DFT results

Compound	Space group	Theory	Result
CaSn$_4$	Cmcm	r2SCAN meta-GGA	mean Bader charge (Ca) 1.37 e; mean Bader charge (Sn) -0.34 e
AuNb$_4$Te$_8$	R-3m	r2SCAN+rVV10	mean Bader charge (Au) -0.17 e; mean Bader charge (Nb) 1.19 e; mean Bader charge (Te) -0.57 e
Bi$_2$CuTaO$_6$	P2$_1$/c	r2SCAN meta-GGA	mean Bader charge (Bi) 1.95 e; mean Bader charge (Cu) 0.72 e; mean Bader charge (Ta) 2.99 e; mean Bader charge (O) -1.27 e
Li6FeV3(PO4)6	P1	r2SCAN+U	mean Bader charge (Li) 0.92 e; mean Bader charge (Fe) 2.06 e; mean Bader charge (V) 2.07 e; mean Bader charge (P) 3.89 e; mean Bader charge (O) -1.55 e
Sr$_3$GdSb$_3$	Cc	r2SCAN+rVV10	mean Bader charge (Sr) 1.36 e; mean Bader charge (Gd) 1.59 e; mean Bader charge (Sb) -1.89 e
RbLu(NH$_2$)$_4$	C2/c	r2SCAN meta-GGA	mean Bader charge (Rb) 0.84 e; mean Bader charge (Lu) 2.18 e; mean Bader charge (N) -1.38 e; mean Bader charge (H) 0.31 e
As$_4$Te$_3$	R-3m	r2SCAN+rVV10	mean Bader charge (As) 0.08 e; mean Bader charge (Te) -0.11 e
Y$_8$CSe$_3$S$_4$	R-3m	r2SCAN meta-GGA	mean Bader charge (Y) 1.74 e; mean Bader charge (C) -2.47 e; mean Bader charge (Se) -1.57 e; mean Bader charge (S) -1.68 e
Mg$_2$NiWO$_6$	P2$_1$/c	r2SCAN+U	mean Bader charge (Mg) 1.77 e; mean Bader charge (Ni) 1.37 e; mean Bader charge (W) 3.20 e; mean Bader charge (O) -1.35 e
Ni3TeSe	P21/m	r2SCAN meta-GGA	mean Bader charge (Ni) 0.18 e; mean Bader charge (Te) -0.06 e; mean Bader charge (Se) -0.49 e
AgHg3As2Cl3	C2/c	r2SCAN+rVV10	mean Bader charge (Ag) 0.57 e; mean Bader charge (Hg) 0.41 e; mean Bader charge (As) 0.04 e; mean Bader charge (Cl) -0.63 e
Sc$_3$Zr$_2$In$_4$	C2/m	r2SCAN meta-GGA	mean Bader charge (Sc) 1.27 e; mean Bader charge (Zr) 0.60 e; mean Bader charge (In) -1.25 e
Sc$_4$GaN$_3$	P6$_3$/mmc	r2SCAN meta-GGA	mean Bader charge (Sc) 1.75 e; mean Bader charge (Ga) -1.22 e; mean Bader charge (N) -1.92 e
C4H6N4O3S2	P-1	r2SCAN+rVV10	mean Bader charge (C) 0.68 e; mean Bader charge (H) 0.30 e; mean Bader charge (O) -1.33 e; mean Bader charge (N) -1.08 e; mean Bader charge (S) 1.90 e
SrIr2SnSb	P4/nmm	r2SCAN meta-GGA	mean Bader charge (Sr) 1.42 e; mean Bader charge (Ir) -1.15 e; mean Bader charge (Sn) 0.54 e; mean Bader charge (Sb) 0.33 e
YSeBr	Pmmn	r2SCAN+rVV10	mean Bader charge (Y) 2.02 e; mean Bader charge (Se) -1.30 e; mean Bader charge (Br) -0.71 e